## the reactant complex of the gas-phase ligand exchange SiH3OCH3 + BH3 → SiH4 + BH2OCH3, singlet
PBE0-D3(BJ)//ωB97X-D3(BJ) results
remark: not checked against measurements
enthalpy at 298 K with respect to the infinitely separated reactants: -75.9 kJ mol⁻¹

## the product complex of the gas-phase silylation Ru(Me-amd)2(CO)2 + SiH2Cl2 → Ru(Me-amd)(SiHCl2)(CO)2 + HMe-amd, singlet; HMe-amd: N,N'-dimethylacetamidine, Me-amd: N,N'-dimethylacetamidinate
r2SCAN-D4//ωB97X-D3(BJ) results
remark: not checked against measurements
enthalpy at 298 K with respect to the infinitely separated reactants: -135.0 kJ mol⁻¹

## an intermediate of the gas-phase ligand exchange MoCl4 + Al(C2H5)3 → Mo(C2H5)Cl3 + Al(C2H5)2Cl, triplet, with both the old and the new bonds
ωB97M-V//ωB97X-D3(BJ) (ωB97X-V for some structures) results
remark: not checked against measurements
enthalpy at 298 K with respect to the infinitely separated reactants: -109.3 kJ mol⁻¹

## product-complex minimum on the gas-phase potential energy surface for the protolysis WH(O)2Cl + H2 → WH2(O)2 + HCl, total electron spin 0
r2SCAN-D4//ωB97X-D3(BJ) results
remark: not checked against measurements
enthalpy at 298 K with respect to the infinitely separated reactants: 121.3 kJ mol⁻¹